SiClF3 on Ni-terminated δ-Ni2Si(100), axes b < a < c
functional: rev-vdW-DF2
remark: this method missed its lab check on binding energies
harmonic free energy of adsorption at 10 Pa (200 °C): 0.70 eV
harmonic free energy of adsorption at 10 Pa (300 °C): 0.94 eV
harmonic free energy of adsorption at 10 Pa (400 °C): 1.17 eV

low quartz (silicon(IV) oxide), phosphorus dopant on a silicon site complexed with a carbon dopant on a silicon site (P_Si–C_Si), charge +1, atom: C with 3 O at 1.28 to 1.29 Å, part of the defect
functional: PBEsol ΔSCF on r²SCAN geometries
remark: such values missed their lab check; less sure, as charge may have moved towards the hole
core-level C 1s binding-energy shift (relative to C on Si's site at charge 0): 0.76 eV

β-Ga2O3 (C2/m) containing Sn_Ga defects at 6.3×10²⁰ cm⁻³ (1.67% of all Ga sites), periodic array of neutral dopants, site beside 6 O, at the undoped r2SCAN lattice, site symmetry m, no spin-orbit coupling
functional: LAK on r²SCAN geometries
remark: the same calculation in HSE06 missed its lab check
computed change in the band gap (undoped host with as many electrons in jellium): -0.003 eV
rise of the absorption edge (undoped host with as many electrons in jellium): 0.826 eV
optical effective mass (undoped host with as many electrons in jellium): 0.393 m_e
unscreened plasma energy (undoped host with as many electrons in jellium): 1.49 eV

a-InGaZnO4 (low density, 5.53 g/cc), In atom (bonded to 6 O; 3.98 Å from the defect) at an O vacancy (charge 0; the missing O was bonded to 3 In and 1 Ga; nearest metals In at 1.7 Å, Ga at 1.8 Å, In at 2.4 Å, In at 2.6 Å and Zn at 3.3 Å)
functional: LAK on r²SCAN geometries
remark: such values missed their lab check, which had only other elements; a learned potential made the glass
quadrupole coupling C_Q of ¹¹⁵In: -154 MHz

gaseous PbMe4⁻, doublet, anion of: tetramethyllead
functional: ωB97X-D3(BJ)
remark: the ion is at best metastable
zero-point energy: 3.725 eV

perovskite-phase CaZrO3, (001) film at -1% biaxial strain, space group P21/m, pseudocubic axes a ≤ b, single domain at 0 K and fixed strain
functional: r²SCAN+rVV10 with PBEsol's Born charges and ε∞
remark: not checked against measurements
permittivity between fields of ±1 MV/cm (normal to the film): 31.4
polarization induced by 1 MV/cm (normal to the film): 2.69 μC/cm²
energy density stored at 1 MV/cm (normal to the film): 1.34 J/cm³

amorphous hydrogenated silicon carbide (a-SiC:H) containing 42 at.% hydrogen (Si40C44H60 model), one CO molecule, at one cell's lowest site, centred 2.84 Å from the nearest atom of the undisturbed glass, closest contact O to H 2.60 Å
functional: r²SCAN on r²SCAN+rVV10 geometries
remark: not checked against measurements; the glass is a bond-switching model; for the intact gas, which may also react with the glass
solution energy (from the free gas, negative if bound): -0.10 eV

the gas-phase ion-pair formation e⁻ + SeH(NHMe) → SeH⁻ + NHMe⁺ (rearranged) + e⁻
functional: ωB97M-V//ωB97X-D3(BJ)
remark: not checked against measurements
thermochemical threshold energy at 0 K: 6.02 eV

AuBe (#198), r2SCAN structure
functional: LAK
ballistic conductance per area (across the (001) plane): 0.557 ×10¹⁵ S/m²
ballistic conductance per area (across the (110) plane): 0.556 ×10¹⁵ S/m²
ballistic conductance per area (across the (111) plane): 0.566 ×10¹⁵ S/m²

amorphous In-Ga oxide (In:Ga = 3:1), O atom (bonded to 4 In at 2.16 to 2.34 Å), defect-free, quenched sample 4
functional: r²SCAN with semicore states
remark: such values missed their lab check; a learned potential made the glass; the sign means little, as η is near 1
quadrupole coupling C_Q of ¹⁷O: 1.58 MHz

dimer-reconstructed Si(100)-(2×1) surface with each dimer atom capped by one F, etch step (*Si)2SiF2 + H(g) → (*Si)SiHF2 + *Si• (H• breaking the Si-Si back bond; once the site has reacted with 1 F2), 1.18 nm² cell
functional: rev-vdW-DF2//r²SCAN+rVV10
remark: not checked against measurements
reaction energy (from the separated reactants to the product): -1.37 eV

amorphous indium gallium zinc oxide with an atomic ratio of In:Ga:Zn = 1:3:2, O atom (neighbours Ga at 1.88 Å (which has 4 O), Ga at 1.91 Å (4 O), Ga at 1.96 Å (5 O)), defect-free, quenched sample 4, 1 eV broadening, energy scale calibrated to ZnO's measured peak
functional: r²SCAN with a full core hole
remark: such values missed their lab check; a learned potential made the glass
onset of the O K-edge absorption (where the cross-section reaches 0.25 Mb): 532.81 eV
centroid of the O K-edge absorption (over 528 to 548 eV): 538.85 eV
peak energy of the O K-edge absorption (1st of 3 peaks): 534.3 eV
peak energy of the O K-edge absorption (2nd of 3 peaks): 538.4 eV
peak energy of the O K-edge absorption (3rd of 3 peaks): 544.6 eV

gaseous NbF5⁺, doublet, cation of: niobium pentafluoride
functional: ωB97X-D3(BJ)
Hirshfeld charge on the Nb atom: 1.35 e
least positive Hirshfeld charge on one F atom: -0.11 e
most positive Hirshfeld charge on one F atom: 0.15 e
Hirshfeld spin population on the Nb atom: 0.01
lowest Hirshfeld spin population on one F atom: 0.00
highest Hirshfeld spin population on one F atom: 0.99

ZrO2 (zirconium(IV) oxide) (#29), nickel dopant on a zirconium site (Ni_Zr)
functional: r²SCAN
Bader charge of the Ni atom (defect charge +2): 1.53 e
Bader charge of the Ni atom (defect charge +1): 1.57 e
Bader charge of the Ni atom (defect charge 0): 1.55 e
Bader charge of the Ni atom (defect charge -1): 1.46 e
Bader charge of the Ni atom (defect charge -2): 1.33 e
Bader charge of the Ni atom (defect charge -4): 0.39 e

β-Si3N4(0001) with 6.0 NH2/nm² and 6.0 NH/nm², band of the antisymmetric C-H stretch of CH3 bonded to O (5 modes per cell) at the reacting site after the step N-H* + Hf(OMe)4 → N-Hf(OMe)3* + MeOH, 1.5 nm² cell
functional: rev-vdW-DF2
remark: the product may have lower forms
mean length of the stretching bonds: 1.109 Å

fully passivated Ge(100)-2×1 with one OH on each dimer atom along one side of the row and one H on each along the other, band of the torsion of OH bonded to Ge (the higher in wavenumber of 2 such; one mode per cell) at the reacting site after the step O-H* + SiMe3(NMe2) → O-SiMe3* + HNMe2, 1.3 nm² cell
functional: PBEsol
remark: not checked against measurements; the product may have lower forms
infrared intensity (per cell, field normal to the surface): 0.7 km/mol

interstitial Li in amorphous Al2SiO5, charge 0, mean over cells' lowest sites
functional: HSE06 on r²SCAN geometries
remark: not checked against measurements; a learned potential made the glass; charge or spin leaves the guest in some cells; an electronic state is unsure
solution energy (against a free Li atom): -1.78 eV

indium zinc oxide (amorphous, 1 In per 3 Zn), Zn atom (bonded to 4 O; 2.81 Å from the defect) at an O vacancy holding one H (charge -1; as H on metal; the missing O was bonded to 1 In and 3 Zn; nearest metals Zn at 1.5 Å, Zn at 1.8 Å, In at 2.0 Å, Zn at 2.5 Å and Zn at 3.1 Å)
functional: HSE06 on r²SCAN geometries
remark: such values missed their lab check; a learned potential made the glass; it may ionize in a larger cell; metals trap two of the electrons, and in HSE06 such forms are almost never as stable as charge +1
quadrupole coupling C_Q of ⁶⁷Zn: 36.2 MHz

indium zinc oxide (amorphous, 2 In per 1 Zn), Zn atom (bonded to 5 O; 3.26 Å from the defect) at an O vacancy holding two H (charge +2; as one H on metal and a hydroxyl; the missing O was bonded to 2 In and 2 Zn; nearest metals In at 2.0 Å, Zn at 2.1 Å, In at 2.7 Å, Zn at 3.3 Å and Zn at 3.4 Å)
functional: HSE06 on r²SCAN geometries
remark: such values missed their lab check; a learned potential made the glass
quadrupole coupling C_Q of ⁶⁷Zn: -20.9 MHz

thermal ALD of RuSi on Ru/Si-terminated CsCl-type RuSi(110) from Ru(acac)2(CO)2, then SiH2I2, doses: 10 Pa for 2 s then 100 Pa for 10 s, with 5 s purges, acac: acetylacetonate
functional: a mean-field microkinetic model on rev-vdW-DF2 (worse than guessing on published processes)
remark: this model missed its lab check; the model has no sink for the precursor's carbon, so any that stays limits growth; saturation is unsure, as dense layers rebuild the surface; no growth of RuSi, with solid SiO2 favoured; that may be false, as this functional puts deposition too far uphill
net Ru growth per cycle (100 °C): 0.00 atoms/nm²
net Si growth per cycle (100 °C): 0.00 atoms/nm²
net Ru growth per cycle (200 °C): 0.00 atoms/nm²
net Si growth per cycle (200 °C): 0.00 atoms/nm²

LiCaSn (#187), r2SCAN structure
functional: LAK + Boltzmann transport with a constant mean free path
remark: the same calculation in r2SCAN missed its lab check
ordinary weak-field Hall coefficient at 295 K (negative if electron-like) (field along a): 15.1 ×10⁻¹⁰ m³/C
ordinary weak-field Hall coefficient at 295 K (negative if electron-like) (field along c): 14.8 ×10⁻¹⁰ m³/C
ordinary weak-field Hall coefficient at 295 K (negative if electron-like) (averaged over directions): 15.0 ×10⁻¹⁰ m³/C

gas-phase dissociative electron attachment e⁻ + TaMe → Ta⁻ + CH3
functional: ωB97M-V//ωB97X-D3(BJ)
remark: not checked against measurements; an atom's spin-orbit lowering may be too small
thermochemical threshold energy at 0 K: 2.69 eV

IrAl (#221), H bound to the Al vacancy, H next to 2 Ir
functional: r²SCAN+rVV10 on rescaled r²SCAN geometries
remark: not checked against measurements; the real crystal is probably full of vacancies, unlike this ideal one
binding energy of interstitial H to the vacancy (positive if they attract, without zero-point energy): 1.04 eV
binding energy of interstitial H to the vacancy (positive if they attract, with zero-point energy from r2SCAN): 1.05 eV

a free-standing (101) film of 7 cation layers cut from rutile (P42/mnm) GeO2, bare
functional: one-shot HSE06 on r²SCAN+rVV10 orbitals and geometries
remark: not checked against measurements; the k-mesh can miss a band edge
ionisation energy (mean of both faces): 8.64 eV
electron affinity (mean of both faces): 5.17 eV
computed band gap (counting any surface states): 3.5 eV

amorphous indium gallium zinc oxide with an atomic ratio of In:Ga:Zn = 3:1:2, In atom (bonded to 5 O; 2.76 Å from the defect) at an O vacancy holding one H (charge -1; as H on metal; the missing O was bonded to 3 In and 1 Zn; nearest metals Zn at 1.7 Å, In at 2.1 Å, In at 2.4 Å, In at 2.5 Å and In at 3.5 Å)
functional: HSE06 on r²SCAN geometries
remark: such values missed their lab check, which had only other elements; a learned potential made the glass; it may ionize in a larger cell; metals trap two of the electrons, and in HSE06 such forms are almost never as stable as charge +1
quadrupole coupling C_Q of ¹¹⁵In: -252 MHz

reaction of adsorbed Al(CH3)3Cl with adsorbed TiCl3 to give adsorbed Al(CH3)2Cl and adsorbed Ti(CH3)Cl3 on Al-terminated γ-TiAl(110)
functional: RPBE//rev-vdW-DF2
remark: this method puts whole depositions too far uphill; may include the slab's own magnetism
reaction energy (each species adsorbed separately): -0.49 eV

bare C54-TiSi2(001), MoO2Cl2 adsorbed, 1.57 nm² cell, gas at 10 Pa
functional: transition-state theory on optB88-vdW//r²SCAN+rVV10
remark: not checked against measurements; the slab has a lower form
log10 of the equilibrium fractional coverage by the intact molecule, ignoring reactions (250 °C): 0.0

In(CH3)3 + Al(CH3)2Cl → In(CH3)2Cl + Al(CH3)3 (gas-phase ligand exchange)
functional: ωB97M-V//ωB97X-D3(BJ)
remark: not checked against measurements
reaction enthalpy at 298 K: 11.0 kJ/mol
Gibbs energy of reaction at 100 °C and 1 bar: 15.6 kJ/mol
Gibbs energy of reaction at 200 °C and 1 bar: 16.9 kJ/mol
Gibbs energy of reaction at 300 °C and 1 bar: 18.1 kJ/mol
Gibbs energy of reaction at 400 °C and 1 bar: 19.4 kJ/mol

gaseous VI2⁺, triplet, cation of: vanadium diiodide
functional: PBE0-D3(BJ)//ωB97X-D3(BJ)
remark: the singlet is spin-contaminated, so the true gap is probably about twice this
electronic energy of the singlet relative to the triplet: 0.52 eV

gas-phase ion-pair formation e⁻ + Sb(vinyl)2 → Sb(vinyl)⁺ + C2H3⁻ + e⁻
functional: r²SCAN-D4//ωB97X-D3(BJ)
remark: not checked against measurements
thermochemical threshold energy at 0 K: 10.04 eV

an isolated pair of neutral P and W atoms, lowest electronic state found
functional: scalar-relativistic r²SCAN
energy of the next electron configuration found above the lowest (0.35 Å apart): 0.29 eV
energy of the next electron configuration found above the lowest (0.4 Å apart): 1 eV
energy of the next electron configuration found above the lowest (0.8 Å apart): 0.99 eV
energy of the next electron configuration found above the lowest (1 Å apart): 0.63 eV
energy of the next electron configuration found above the lowest (1.1 Å apart): 0.49 eV
energy of the next electron configuration found above the lowest (1.2 Å apart): 0.02 eV

reaction Ru(dmbd)(CO)2* → Ru(CO)2* + dmbd* on Ru(10-11), dmbd: 2,3-dimethylbutadiene
functional: harmonic transition-state theory on rev-vdW-DF2
remark: this method missed its lab check on barriers; DFT didn't follow the whole path
log10 of the forward rate constant in s⁻¹ (200 °C): 5.9
log10 of the forward rate constant in s⁻¹ (300 °C): 7.0
log10 of the forward rate constant in s⁻¹ (400 °C): 7.8
log10 of the backward rate constant in s⁻¹ (300 °C, per site at unit coverages): 2.5